DFT results

With DFT (PBEsol), we obtain for a nanosheet of SnTiZrSe$_6$ an E$_{vac}$ − E$_{VBM}$ of 5.58 eV.
With revPBE, we obtain for a nanosheet of SnGeTe$_2$ (in-plane ε$_{xx}$ = ε$_{yy}$ = +1%) (remark: doubtful) an E$_{vac}$ − E$_{VBM}$ of 4.10 eV.
With HSE06@PBE, we obtain for a sheet of In4TeSSe2 (remark: doubtful) an E$_{vac}$ − E$_{VBM}$ of 6.19 eV.
Calculations on a nanosheet of BiSbTe$_3$ with DFT (PBE) yield an E$_{vac}$ − E$_{VBM}$ of 5.20 eV.
With RPBE, we obtain for a sheet of CdF2 an E$_{vac}$ − E$_{VBM}$ of 8.61 eV.
With DFT (PBE), we obtain for a sheet of TiSnS4 an E$_{vac}$ − E$_{VBM}$ of 6.39 eV.
With DFT (PBEsol), we obtain for a nanosheet of InSbSeTe$_2$ (remark: doubtful) an E$_{vac}$ − E$_{VBM}$ of 5.43 eV.
With DFT (PBEsol), we obtain for a nanosheet of WO$_2$ an E$_{vac}$ − E$_{VBM}$ of 6.34 eV.
Calculations on a nanosheet of CdZn$_3$Br$_8$ with DFT (PBEsol) yield an E$_{vac}$ − E$_{VBM}$ of 6.98 eV.
Calculations on a nanosheet of MgSnO$_2$ (in-plane ε$_{xx}$ = ε$_{yy}$ = -1%) with r2SCAN meta-GGA yield an E$_{vac}$ − E$_{VBM}$ of 5.45 eV.
With optB86b-vdW, we obtain for a sheet of Sn4S5Se3 (remark: doubtful) an E$_{vac}$ − E$_{VBM}$ of 6.22 eV.
With r2SCAN meta-GGA, we obtain for a nanosheet of ZrSe$_2$ an E$_{vac}$ − E$_{VBM}$ of 5.85 eV.
Calculations on a nanosheet of InTe (keeping the InSe lattice) with HSEsol yield an E$_{vac}$ − E$_{VBM}$ of 5.25 eV.
With HSEsol, we obtain for a nanosheet of CdI$_2$ an E$_{vac}$ − E$_{VBM}$ of 7.00 eV.
With DFT (PBE), we obtain for a nanosheet of WSTe (remark: doubtful) an E$_{vac}$ − E$_{VBM}$ of 4.31 eV.
Calculations on a nanosheet of ScGe$_2$SbS$_5$ (in-plane ε$_{xx}$ = ε$_{yy}$ = -2%) with DFT (PBEsol) (remark: doubtful) yield an E$_{vac}$ − E$_{VBM}$ of 6.33 eV.
Calculations on a nanosheet of Bi$_2$Te$_3$ with HSE06 hybrid DFT yield an E$_{vac}$ − E$_{VBM}$ of 5.75 eV.
With HSE06@PBE, we obtain for a nanosheet of CdSnS$_2$ (remark: doubtful) an E$_{vac}$ − E$_{VBM}$ of 6.29 eV.
Calculations on a nanosheet of CrPCl with r2SCAN meta-GGA (remark: doubtful) yield an E$_{vac}$ − E$_{VBM}$ of 6.69 eV.
Calculations on a sheet of InGaSe3 with DFT (PBEsol) (remark: doubtful) yield an E$_{vac}$ − E$_{VBM}$ of 6.09 eV.
Calculations on a nanosheet of Zr$_3$Se$_4$S$_2$ with DFT (PBE) yield an E$_{vac}$ − E$_{VBM}$ of 5.74 eV.
With DFT-LDA, we obtain for a sheet of HfSn3S8 an E$_{vac}$ − E$_{VBM}$ of 6.79 eV.
With DFT (PBE), we obtain for a nanosheet of WS$_2$ an E$_{vac}$ − E$_{VBM}$ of 5.72 eV.
Calculations on a sheet of TiSe2 (on the lattice of HfSe2) with r2SCAN meta-GGA yield an E$_{vac}$ − E$_{VBM}$ of 5.74 eV.